{"formula": "chalcopyrite AgInSe2", "sg": "I-42d", "case": "(110) surface, 13.1 Å film", "xc": "r2SCAN", "ionization energy [eV]": 5.83}
{"formula": "GeBi2Te4", "sg": "R3m", "case": "nanosheet, 1 ML", "xc": "PW91", "remark": "doubtful", "ionization energy [eV]": 5.33}
{"formula": "(11-20) MgZnO2 surface", "sg": "R-3m", "case": "thickness t = 4.6 Å", "xc": "PBE0@PBE", "ionization energy [eV]": 6.12}
{"formula": "Sn2SSe", "sg": "Pmc2_1", "case": "nanosheet, 1 ML", "xc": "LDA", "ionization energy [eV]": 4.65}